Calculated properties

compound & space group & system & theory & conduction band minimum below the vacuum level [eV] & expt. \\
\hline
orthorhombic CaMgF4 & Cmmm, No. 65 & (010) face, slab thickness = 14.3 Å & LAK & 2.55 & - \\
SnSi2Ge3 & P3m1 & (11-20) surface, 4.1 Å film, hydrogen-capped & DFT-PBEsol & 3.01 & - \\
hexagonal Sb2Ge3O9 & P6_3/m, No. 176 & isolated sheet, 1L & r2SCAN+rVV10 & 1.97 & - \\
wurtzite MgS & P63mc & (10-10) surface, 7.0 Å film & WC & 3.31 & - \\
monoclinic ordered Cd0.5Zn0.5Cl2 & C2/m, No. 12 & isolated sheet, 1L & DFT (LDA) & 4.03 & - \\
GaSb-I & - & (110) face, slab thickness = 4.4 Å & TPSS & 3.85 & electron affinity = 4.06 eV (single crystal, (110) face, photoelectric threshold minus gap) \\
4H-Ge & P6_3/mmc, No. 194 & (0001) face, H-capped slab of thickness 20.0 Å & DFT-r2SCAN & 3.93 & - \\
tetragonal NbN & I4_1md, No. 109 & (110) face, slab thickness = 6.2 Å & PW91 & 2.84 & - \\